| crystal | symmetry | functional | result |
|---|---|---|---|
| ScNbNi2Sn2 | R3m, #160 | the study of doping limits (r2SCAN, against HSE06's band edges) | n-type doping limit below the conduction-band bottom -0.28 eV; p-type doping limit above the valence-band top -0.07 eV; lower doping limit -0.28 eV |
| HgZnGe2As4 | I-4, #82 | the study of doping limits (r2SCAN+rVV10, against HSE06's band edges) | n-type doping limit below the conduction-band bottom -0.34 eV; p-type doping limit above the valence-band top -0.01 eV; lower doping limit -0.34 eV |
| Ba2InO3F | P4/nmm, #129 | the study of doping limits (r2SCAN, against HSE06's band edges) | n-type doping limit below the conduction-band bottom 1.19 eV; p-type doping limit above the valence-band top 0.49 eV |
| Ag2InGaTe2Se2 | C2, #5 | the study of doping limits (r2SCAN+rVV10, against HSE06's band edges) | n-type doping limit below the conduction-band bottom 0.26 eV |
| BaZn(BO3)F | P-6, #174 | the study of doping limits (r2SCAN, against HSE06's band edges) | n-type doping limit below the conduction-band bottom 1.45 eV; p-type doping limit above the valence-band top 1.86 eV |
| CuTaO3 | C2/m, #12 | the study of doping limits (r2SCAN, against HSE06's band edges) | n-type doping limit below the conduction-band bottom 1.48 eV; p-type doping limit above the valence-band top 0.76 eV |
| WTeO6 | P21/c, #14 | the study of doping limits (r2SCAN+rVV10, against HSE06's band edges) | n-type doping limit below the conduction-band bottom 0.24 eV; p-type doping limit above the valence-band top 1.85 eV |
| CdBeS2 | Pna21, #33 | the study of doping limits (r2SCAN, against HSE06's band edges) | n-type doping limit below the conduction-band bottom 0.45 eV; p-type doping limit above the valence-band top -0.09 eV; higher doping limit 0.45 eV |
| K2Sn3O7 | Pnma, #62 | the study of doping limits (r2SCAN, against HSE06's band edges) | n-type doping limit below the conduction-band bottom -0.74 eV; p-type doping limit above the valence-band top 0.49 eV |
| Al6Ge5 | R-3c, #167 | the study of doping limits (r2SCAN+rVV10, against HSE06's band edges) | n-type doping limit below the conduction-band bottom 0.10 eV; p-type doping limit above the valence-band top -0.29 eV |
| AgMgGaTe3 | Cm | the study of doping limits (r2SCAN, against HSE06's band edges) | n-type doping limit below the conduction-band bottom 0.26 eV; p-type doping limit above the valence-band top -0.04 eV; lower doping limit -0.04 eV |
| SrAl2Te4 | P4/nbm, #125 | the study of doping limits (r2SCAN+rVV10, against HSE06's band edges) | n-type doping limit below the conduction-band bottom 0.02 eV; p-type doping limit above the valence-band top 0.19 eV; lower doping limit 0.02 eV |
| diaspore-type ScO(OH) | - | the study of doping limits (r2SCAN+rVV10, against HSE06's band edges) | n-type doping limit below the conduction-band bottom 2.694 eV; p-type doping limit above the valence-band top 1.61 eV |
| Cu2ZnGeTe2Se2 | C2, #5 | the study of doping limits (r2SCAN, against HSE06's band edges) | n-type doping limit below the conduction-band bottom 0.39 eV; p-type doping limit above the valence-band top -0.10 eV |
| ordered AlSb0.5P0.5 | I-42d, #122 | the study of doping limits (r2SCAN+rVV10, against HSE06's band edges) | n-type doping limit below the conduction-band bottom -0.56 eV; p-type doping limit above the valence-band top -0.31 eV; higher doping limit -0.31 eV |
| Si3As4 | P-43m, #215 | the study of doping limits (r2SCAN+rVV10, against HSE06's band edges) | n-type doping limit below the conduction-band bottom -0.871 eV; p-type doping limit above the valence-band top -0.13 eV |
| chalcopyrite AgGaSe2 | - | the study of doping limits (r2SCAN, against HSE06's band edges) | n-type doping limit below the conduction-band bottom 0.263 eV; p-type doping limit above the valence-band top -0.25 eV |
| sulvanite Cu3NbTe4 | - | the study of doping limits (r2SCAN, against HSE06's band edges) | n-type doping limit below the conduction-band bottom 0.03 eV; p-type doping limit above the valence-band top -0.31 eV; lower doping limit -0.31 eV |
| ErCuS2 | Pnma | the study of doping limits (r2SCAN+rVV10, against HSE06's band edges) | n-type doping limit below the conduction-band bottom 1.25 eV; p-type doping limit above the valence-band top 0.39 eV; higher doping limit 1.25 eV |
| MgBeSe2 | I-42d, #122 | the study of doping limits (r2SCAN, against HSE06's band edges) | n-type doping limit below the conduction-band bottom 0.41 eV; p-type doping limit above the valence-band top -0.08 eV; higher doping limit 0.41 eV |
| BaAu2SnS4 | C2221, #20 | the study of doping limits (r2SCAN, against HSE06's band edges) | n-type doping limit below the conduction-band bottom 0.39 eV |
| BeB2C2 | Pmmn, #59 | the study of doping limits (r2SCAN, against HSE06's band edges) | n-type doping limit below the conduction-band bottom -1.49 eV; p-type doping limit above the valence-band top 0.43 eV |
| Ca3NF3 | Pm-3m | the study of doping limits (r2SCAN, against HSE06's band edges) | n-type doping limit below the conduction-band bottom 0.13 eV; p-type doping limit above the valence-band top 0.71 eV; lower doping limit 0.13 eV |
| KGeP | P63mc, #186 | the study of doping limits (r2SCAN+rVV10, against HSE06's band edges) | n-type doping limit below the conduction-band bottom 0.33 eV; p-type doping limit above the valence-band top -0.59 eV; higher doping limit 0.33 eV |
| NaSCN | Pnma, #62 | the study of doping limits (r2SCAN, against HSE06's band edges) | n-type doping limit below the conduction-band bottom 2.18 eV; p-type doping limit above the valence-band top 1.16 eV; higher doping limit 2.18 eV |
| TiSn4O10 | P-1, #2 | the study of doping limits (r2SCAN, against HSE06's band edges) | n-type doping limit below the conduction-band bottom -0.74 eV; p-type doping limit above the valence-band top 1.04 eV |
| CaS3 | P-421m | the study of doping limits (r2SCAN, against HSE06's band edges) | n-type doping limit below the conduction-band bottom 1.44 eV; p-type doping limit above the valence-band top 0.47 eV |
| Bi4P2Te3 | P-3m1 | the study of doping limits (r2SCAN+rVV10, against HSE06's band edges) | n-type doping limit below the conduction-band bottom 0.01 eV; p-type doping limit above the valence-band top 0.30 eV |
| Ag4HgGe2S7 | Cc, #9 | the study of doping limits (r2SCAN, against HSE06's band edges) | n-type doping limit below the conduction-band bottom 0.518 eV; p-type doping limit above the valence-band top 0.48 eV |
| CsHoSiS4 | P212121, #19 | the study of doping limits (r2SCAN, against HSE06's band edges) | n-type doping limit below the conduction-band bottom 0.73 eV; p-type doping limit above the valence-band top -0.01 eV |
| chalcopyrite CuAlSe2 | - | the study of doping limits (r2SCAN, against HSE06's band edges) | n-type doping limit below the conduction-band bottom 1.14 eV; p-type doping limit above the valence-band top -0.29 eV; higher doping limit 1.14 eV |
| Cd3BeSe4 | P-43m, #215 | the study of doping limits (r2SCAN+rVV10, against HSE06's band edges) | n-type doping limit below the conduction-band bottom -0.28 eV; p-type doping limit above the valence-band top -0.16 eV |